Relaxed structures from a DFT study of the ligand transfer F* + AlCl(CH3)2 → Cl* + AlF(CH3)2, which hands Cl to a top Al atom (originally bonded to 3 O and 3 F; already with 2 Cl in place of as many F) on fluorinated α-Al2O3(0001), with 15.3 F per nm²

They can include metastable forms and reference structures, such as a clean host or a free molecule. Learned potentials proposed many of the starting structures, and made any amorphous part.

A slab (Al43C2Cl3F40H6O42), relaxed in r2SCAN+rVV10 with the first 28 atoms held:
136
Lattice="12.5758 0 0 -6.2879 10.891 0 0 0 22.5" pbc="T T F"
F 10.91 0.639 6
F 1.387 1.123 6
F 3.873 1.349 6
F 6.419 2.195 6
F 9.472 2.679 6
F -0.618 2.905 6
F 1.928 3.751 6
F 4.981 4.235 6
F 7.466 4.461 6
F -2.563 5.307 6
F 0.489 5.791 6
F 2.975 6.017 6
F 5.521 6.863 6
F -4.002 7.347 6
F -1.516 7.573 6
F 1.03 8.419 6
F 4.082 8.903 6
F 6.568 9.129 6
F -3.462 9.975 6
F -0.409 10.459 6
F 2.077 10.684 6
Al 5.391 1.038 6.824
Al 0.899 2.593 6.824
Al 8.984 4.149 6.824
Al 4.492 5.705 6.824
Al 0.001 7.261 6.824
Al -4.491 8.817 6.824
Al 3.594 10.373 6.824
Al 6.287 3.63 7.148
Al -2.693 6.743 7.15
Al 0.9 9.854 7.148
Al 2.695 0.518 7.156
Al 10.783 2.073 7.158
Al 1.795 5.185 7.153
Al 5.39 8.3 7.155
O 4.281 0.075 8.061
O 6.781 0.561 8.057
O 9.613 0.925 8.071
O -0.208 1.624 8.093
O 2.279 2.101 8.078
O 5.111 2.481 8.06
O 7.871 3.191 8.059
O 10.372 3.668 8.063
O 0.62 4.029 8.067
O 3.378 4.739 8.064
O 5.877 5.223 8.062
O 8.702 5.596 8.061
O -1.108 6.3 8.055
O 1.389 6.778 8.06
O 4.213 7.145 8.061
O 6.973 7.86 8.066
O -3.105 8.337 8.065
O -0.274 8.701 8.054
O 2.484 9.415 8.059
O 4.984 9.898 8.082
O -4.767 10.262 8.083
Al 8.087 1.56 8.872
Al 3.59 3.106 8.879
Al -0.897 4.671 8.873
Al 7.181 6.227 8.871
Al 2.693 7.784 8.873
Al -1.787 9.332 8.871
Al -6.283 10.883 8.921
Al 5.392 1.033 9.415
Al 8.981 4.158 9.416
Al 4.481 5.702 9.418
Al 0.004 7.258 9.414
Al -4.484 8.826 9.434
Al 3.599 10.381 9.435
Al 0.891 2.574 9.455
O 8.36 0.118 10.231
O 3.875 1.677 10.227
O 6.685 2.042 10.231
O 9.174 2.522 10.222
O 4.7 4.077 10.236
O 7.462 4.785 10.232
O -2.287 5.173 10.21
O 0.211 5.625 10.228
O 2.96 6.328 10.231
O 5.798 6.701 10.228
O -1.514 7.891 10.22
O 1.308 8.258 10.226
O 3.794 8.727 10.216
O -3.164 9.819 10.247
O -0.661 10.283 10.206
O 11.192 0.503 10.3
O 1.12 0.934 10.328
O -0.634 3.223 10.26
O 2.197 3.586 10.252
O 8.293 7.197 10.252
O 6.558 9.437 10.259
Al -2.688 6.75 11.15
Al 5.359 8.27 11.14
Al 0.912 9.851 11.145
Al 2.754 0.518 11.182
Al 10.724 2.112 11.177
Al 6.282 3.635 11.15
Al 1.786 5.187 11.161
Al 8.044 1.559 11.463
Al 3.598 3.125 11.475
Al -0.913 4.683 11.464
Al 7.19 6.214 11.464
Al 2.68 7.773 11.466
Al -1.755 9.331 11.459
Al 6.259 10.843 11.555
F -2.081 3.623 12.241
F -2.109 10.862 12.245
F 7.032 0.392 12.291
F 9.538 1.259 12.305
F 2.619 1.951 12.327
F 5.112 2.808 12.303
F 7.584 3.033 12.298
F 0.595 4.386 12.315
F 3.098 4.588 12.311
F 6.154 5.067 12.293
F 8.702 5.922 12.306
F -1.377 6.152 12.294
F 1.647 6.629 12.3
F 4.187 7.41 12.282
F -2.758 8.168 12.311
F -0.246 8.995 12.285
F 2.224 9.253 12.289
F 5.125 9.678 12.251
F 6.638 7.635 12.35
Cl -0.399 1.631 12.92
Cl -4.655 10.219 12.867
H 4.51 5.845 14.435
H -3.839 7.279 14.605
H 5.945 4.972 14.987
C 5.303 5.832 15.186
Al 6.274 7.509 15.262
Cl 5.101 9.266 15.411
C -4.382 7.69 15.46
H -4.068 8.726 15.59
H 4.815 5.66 16.151
H -4.045 7.13 16.338
